Calculated properties

| Crystal | Symmetry | Functional | Formation energy per atom [eV atom⁻¹] |
|---|---|---|---|
| monoclinic Cu2Mn2S4Sr | P2/m, no. 10 | r²SCAN | -1.1 |